[B3LYP-D4/C-PCM with no outer waters] aqueous [Sc(NO3)(OH)(H2O)4]⁺ ion, distorted pentagonal bipyramidal, singlet, ligand bound by 2 O; ligand, in any protonation state: nitrate: O-H bond length of the most positive H = 0.971 Å, zero-point energy = 327.2 kJ/mol, coordination number of Sc = 7
[B3LYP-D4/C-PCM with no outer waters] aqueous [Pt(C2H8N2)(OH)(H2O)]⁺, square planar, singlet, ligand bound by 2 amine N; ligand, in any protonation state: ethylenediamine: O-H bond length of the most positive H = 0.974 Å, zero-point energy = 408.6 kJ/mol, coordination number of Pt = 4
[B3LYP-D4/C-PCM with no outer waters] [Ga(C3H4N2)3(H2O)3]³⁺(aq), octahedral, singlet, ligand bound by 3 ring N, protonated at ring N ×3; ligand, in any protonation state: imidazole: O-H bond length of the most positive H = 0.973 Å, zero-point energy = 782.1 kJ/mol, coordination number of Ga = 6
[B3LYP-D4/C-PCM with no outer waters] aqueous species TeO(C2H3O2)2(OH)3⁻, octahedral, singlet, ligand bound by 2 carboxyl O; ligand, in any protonation state: acetate: O-H bond length of the most positive H = 0.974 Å, zero-point energy = 380.7 kJ/mol, coordination number of Te = 6